Calculated properties

Within RPA+ on HSE06's orbitals, migration of the C interstitial in ZnTe (q = 0) (remark: this method missed its lab check) is found to have a migration energy Em for 3D transport of 0.90 eV.

Migration of the Ag interstitial in wurtzite BeO (P63mc) (q = 0, unpaired electrons: 1) was studied in r²SCAN, where its migration barrier in the (0 0 1) plane equals 1.55 eV and its migration barrier ΔEm in all three dimensions (upper limit) equals 1.71 eV.

Within r²SCAN, S migration by the interstitial mechanism in InGaAs2 (P-4m2) (ordered zinc-blende, charge 0) is found to have a migration barrier in the (0 0 1) plane of 0.88 eV and a migration barrier ΔEm in all three dimensions (upper limit) of 1.51 eV.

Au diffusion via vacancies in CaMgAu (Pnma) (path: the easiest) was studied in r2SCAN on a learned potential's paths, where its migration barrier equals 1.76 eV.

Migration of the Si interstitial in corundum Al2O3 (R-3c) (q = +4) was studied in HSE06 (remark: r2SCAN's barrier changed by +0.51 eV from the smaller supercell to the larger, so it may not be converged in the cell's size), where its migration barrier for 3D percolation equals 3.21 eV.

K migration by the interstitial mechanism in La2O3 (hexagonal, charge +1) was studied in r²SCAN (remark: this method missed its lab check), where its migration barrier in the (0 0 1) plane equals 1.17 eV.

La migration by the vacancy mechanism in TiO2 (I41/amd) (anatase, on Ti's site, paired with a vacancy of Ti, charge -5) was studied in r²SCAN, where its migration barrier along [1 0 0] equals 2.20 eV and its migration barrier ΔEm in all three dimensions (upper limit) equals 2.30 eV.

Migration of the Ru interstitial in zinc-blende BAs (q = 0, unpaired electrons: 2) was studied in CCSD(T) embedded in RPA+ (remark: The region's orbitals weren't clearly set apart from the rest in both structures, so the two regions may not be alike; The program warned of embedding_open_shell_cut and embedding_orbital_count_uncertain; this method missed its lab check), where its migration energy Em for 3D transport equals 2.10 eV.